Simulation summary

Task: estimate the ωB97M-V/SMD//B3LYP-D4 result for the second transition state in the aqueous cleavage of the Si-O bond of Si(OH)-O at a corner of the cube Si8O12, whose other corners bear H (a cluster model of SiO2) by HF with H3O⁺ (3 further explicit waters, etchant at 1 mol/L, its parts already together, associative path; at this point: Si-O breaks and H transfer).
Answer: Wiberg bond index of the Si–O bond to the leaving group 0.41, IAO-derived charge of the silicon center 1.92 e and IAO charge on the leaving O -0.92 e